Calculated properties

When the Cr(001)/P4mm-BaTiO3(001)/Cr(001) junction in short circuit (16 cation planes thick, ending in TiO2 below and BaO above, bcc Cr strained to fit the film, abrupt single-domain model, polarized away from the top interface, reached by spontaneous reversal from the opposite polarity, at the interface that the polarization points away from) is calculated with r2SCAN+rVV10 (remark: not checked against measurements), the 2D density of O(film)···Cr(electrode) close contacts is 6.4 per nm², the shortest O(film)–Cr(electrode) distance is 1.75 Å, the average length of interfacial contacts between O atoms of the film and Cr atoms of the electrode is 1.75 Å, the 2D density of Ba(film)···Cr(electrode) close contacts is 31.8 per nm², the shortest Ba(film)–Cr(electrode) distance is 2.76 Å and the average length of interfacial contacts between Ba atoms of the film and Cr atoms of the electrode is 3.49 Å.